The (111) facet of η-Nb$_{3}$Fe$_{3}$N in Fd-3m was studied in r2SCAN+rVV10, where its E$_{surf}$ equals 2.70 J/m^2.
CaGa$_{2}$ in P6$_{3}$/mmc was studied in r²SCAN, where its shear elastic modulus equals 48 GPa and its elastic modulus equals 112 GPa.
A H$_{\mathrm{i}}$ center in cadmium selenide in P3$_{2}$21 was studied in a hydrogen-like model (on r2SCAN+rVV10's band mass) (remark: a hydrogen-like estimate), where its energy separation between the deepest defect level and the nearest band edge equals 0.00 eV and its donor ionisation energy (E$_{C}$ − E$_{D}$) equals 0.00 eV.
Within r2SCAN+rVV10, a neutral V$_{\mathrm{Zn}}$ center in ZnInAsTe in Pmm2 (Zn-rich) is found to have an energy of formation of 2.53 eV.
Within GGA-PBEsol, Mg15Hf48GeN16 in Fmm2 is found to have a shear elastic modulus of 74 GPa and an elastic modulus of 186 GPa.
double perovskite Nd$_{2}$CoMnO$_{6}$ was studied in r2SCAN+U, where its mass density equals 7.13 g/cm³ and its formation energy with respect to competing phases equals -65 meV atom⁻¹.
Be$_{8}$Cd$_{7}$PbGe$_{16}$P$_{32}$ in I-4 was studied in r2SCANh, where its net magnetic moment μ equals 0.00 μB per atom.
Within r²SCAN, Ta$_{3}$Si$_{4}$ in I4/mmm is found to have a bulk elastic modulus of 192 GPa.